DFT results

formula  symmetry  theory  remark  result
Mn3Ga  I4/mmm  r²SCAN  -  volume per atom 14.5 Å³/atom
ordered YTe0.5Se0.5  R3m  r²SCAN  -  total magnetic moment per atom 0.00 μ_B/atom
TlSmS2  R-3m  r2SCAN+rVV10  -  K0 51 GPa
DyWB4  Pbam  r²SCAN  4f moments left out  total magnetic moment per atom 0.00 μ_B/atom
NiGeTeO6  P-31c  r2SCAN+U  -  largest local moment 1.76 Bohr magnetons; saturation magnetic polarisation Js 0.00 T; lowest energy among non-FM spin configurations, referenced to FM -6 meV per magnetic atom
InAlO2  R-3m  r²SCAN  -  enthalpy of formation -2.39 eV atom⁻¹
ZrGe3  Cmcm  r²SCAN  -  modulus of rigidity (G) 73 GPa; Young's modulus E 179 GPa
NaPO3  P-1  r²SCAN  -  modulus of rigidity (G) 28 GPa; Young's modulus E 70 GPa
CuMn5S8  F-43m  r²SCAN  -  K0 77 GPa
Zr5Ir3  P6_3/mcm  r²SCAN  -  first-step H2 uptake by mass 0.39 %
CaMg2As2 (10-11) surface  P-3m1  r²SCAN  -  surface formation energy 0.60 J/m^2
CoNb3S6  P6322  r2SCAN+rVV10  -  enthalpy of formation -1.23 eV atom⁻¹